According to r²SCAN, V_C near SiO₂/4H-SiC on the polar (0001) and (000-1) faces (0.6 Å into the 4H-SiC from interface 2, the C face, (000-1), of 4H-SiC against SiO2, at a site bonded to 4 Si) (remark: one site in one model; the same calculation in HSE06 missed its lab check) has a (0/-1) charge transition level above the VBM of 4H-SiC of 2.47 eV.